1. amorphous SiO2 with 4.1 OH per nm², reaction O-H* + Ru(EtCp)2 → O-Ru(EtCp)* + EtCpH (Ru(EtCp)2 = bis(ethylcyclopentadienyl)ruthenium) at a full inhibitor layer of (tert-butyl)(dimethylamino)dimethylsilane (bound by SiMe2(tBu)(NMe2) + H* → SiC6H15* + C2H7N; 2.1 per nm²), less one molecule per cell,, 1.45 nm² cell: HSE06-D3(BJ)//r2SCAN+rVV10 (remark: not checked against measurements; one patch of a glass that a learned potential made; the slab has a lower form) ΔE, separated reactants → adsorbed products 1.35 eV, ΔE$_r$ for non-interacting reactants going to non-interacting products 2.20 eV